* V2Te2O9 [P21/c], Cl on O's site, site 4e at 0.19 0.64 0.95, in the growth that favours it most: r²SCAN with HSE06 band edges defect formation energy with EF halfway between the VBM and CBM 0.85 eV
* Ti3CO2 [Fddd], (111) surface, ending in TiO over O: DFT-r2SCAN mean of the two principal surface stresses (tension positive) 0.2 N/m
* BiGa2S4 [P4/nnc], (100) surface, terminated by 2 S, with BiGa2 beneath: DFT-r2SCAN surface energy γ 0.3 J/m2
* Y3Mg3RhCuZn [P-6], (10-10) surface, Mg-terminated, with MgCu beneath: DFT-r2SCAN electron work function 3.4 eV
* Fe2AlB2 MAB phase, dilute Nb impurity: DFT-r2SCAN (remark: it replaces Fe; with a chemical potential of -0.69 eV for the replaced atom) ΔH_sol (elemental solute reference) -0.05 eV
* β-Zr2N2S, (10-10) surface, terminated by half a plane of S, with ZrN beneath, from the bulk band edges: DFT-HSE06 ionization potential 5.7 eV
* Ba3Sc4O9 [R-3m], scandium self-interstitial (Sc_i): DFT-HSE06 (+2/+3) CTL above the VBM 4.01 eV, (+2/+3) CTL below the CBM 0.94 eV, (−1/0) CTL above the VBM 4.62 eV, (−1/0) CTL below the CBM 0.34 eV
* Mo5Al22 [Fdd2], (100) surface, terminated by MoAl2 (out of MoAl5), with Al (out of MoAl2), Al (out of MoAl5), half a plane of Al, Al, Mo (out of MoAl), Al, Al (out of MoAl), half a plane of Al, MoAl4 (out of MoAl5), MoAl (out of MoAl2), 3 Al (out of MoAl5) and 2 Al beneath: DFT-r2SCAN electron work function 4.2 eV